First-principles data

formula & symmetry & functional & remark & result \\
\hline
ZrSnO4 & P212121 & DFT (PBEsol) & - & largest normal-mode wavenumber at the simulation cell's Brillouin-zone center 740.8 cm⁻¹; ΔH_mix relative to ZrO₂ (Pbca) and SnO₂ (Pbca) 16.85 meV atom⁻¹ \\
VNb & P4/nmm & DFT-LDA & without LO-TO splitting & maximum zone-center phonon frequency (no LO-TO splitting) 268 cm⁻¹ \\